Computed values

Within GFN1-xTB (tight binding), Be4CdSe5 (No. 156) is found to have a c44 of 29.44 GPa, a ν_VRH of 0.261, a longitudinal wave velocity of the polycrystalline aggregate of 5.196 km s⁻¹, a transverse sound velocity vt of the polycrystalline aggregate of 2.953 km s⁻¹ and a Debye temperature from elastic wave velocities of 365.9 K.
In2BiSb (No. 115) was studied in LDA, where its c44 equals 22.93 GPa, its ν_VRH equals 0.317, its longitudinal wave velocity of the polycrystalline aggregate equals 3.200 km s⁻¹, its transverse sound velocity vt of the polycrystalline aggregate equals 1.655 km s⁻¹ and its Debye temperature from elastic wave velocities equals 167.7 K.
Within HSE06, TaTi3P2 (No. 107) is found to have a c44 of 99.98 GPa, a ν_VRH of 0.268, a longitudinal wave velocity of the polycrystalline aggregate of 6.700 km s⁻¹, a transverse sound velocity vt of the polycrystalline aggregate of 3.769 km s⁻¹ and a Debye temperature from elastic wave velocities of 510.7 K.
Within PET-OMAD-S (machine-learned potential), InGaAl5N7 (R3m) is found to have a c44 of 83.65 GPa, a ν_VRH of 0.270, an empirical Vickers hardness estimate of 14.82 GPa, a longitudinal wave velocity of the polycrystalline aggregate of 8.432 km s⁻¹, a transverse sound velocity vt of the polycrystalline aggregate of 4.731 km s⁻¹ and a Debye temperature from elastic wave velocities of 698.7 K.